First-principles data

| Crystal | Space group | System | Functional | Calculated Eg [eV] |
|---|---|---|---|---|
| HfV2SiC4 | P3m1 | at 8 GPa | TPSS | 0.00 |
| ordered PbZnSe0.5Te1.5 | P-4m2 | - | GW (G0W0 from HSE06) | 0.69 |
| MgTaCu4 | F-43m | - | SCAN+rVV10 | 0.00 |
| Sr2MgHgAs4 | I-4m2 | - | DFT (PBEsol) | 0.00 |
| WCo7 | Fm-3m | -1% biaxial strain in the (001) plane | HSE06 hybrid DFT | 0.00 |
| MnSn6 | Cmcm | - | r2SCAN meta-GGA | 0.00 |
| In4Pd6SnPb | C2/m | +1% biaxial strain in the (100) plane | DFT (PBEsol) | 0.00 |
| Cu6Si2O7 | P2/c | - | HSEsol | 1.54 |
| Hf5Pd | Cmmm | - | r2SCAN meta-GGA | 0.00 |
| C12H6N2O2S | P2_1/c | - | PBE0 | 3.83 |
| Fe2As2N3Br3 | P1 | on the lattice of Fe2P2N3Br3 | evGW0@r2SCAN | 1.86 |
| Mo3VS2Se6 | Pm | -1.2% biaxial strain in the (001) plane | r2SCAN+D3(BJ) | 0.00 |
| C10H7Br2NO3S | P-1 | - | DFT-LDA | 2.58 |
| Ag2S3 | R-3m | at 5 GPa | HSE06+D3(BJ) | 0.00 |
| ordered VS0.5Se1.5 | Pmn2_1 | +3% biaxial strain in the (001) plane, other dimensions held | HSE06 hybrid DFT | 0.00 |
| HfMo3Se2Te6 | P3m1 | - | M06-SX | 0.00 |
| GdScSi | I4/mmm | +4.5% biaxial strain in the (001) plane | DFT (PBEsol) | 0.00 |
| In7Sn5 | Pmm2 | - | HSE06 hybrid DFT | 0.00 |
| AgZn4As3 | R-3m | - | SCAN+rVV10 | 0.00 |
| ordered Sc2MnFeSi1.5Ge0.5 | Pm | +3% biaxial strain in the (010) plane | HSE06 hybrid DFT | 0.00 |
| Al3P2Sb | Immm | - | HSE06 hybrid DFT | 0.00 |
| ordered GaAs0.4Sb0.6 | I-4m2 | +2.4% uniaxial strain along [110], other dimensions held | GW (G0W0 from r2SCAN) | 0.72 |
| Pd2In3 | P-3m1 | -2% biaxial strain in the (10-10) plane | DFT (PBEsol) | 0.00 |
| 3R-TaS2 | - | -1% uniaxial strain along [1-100] | vdW-DF-C09 | 0.00 |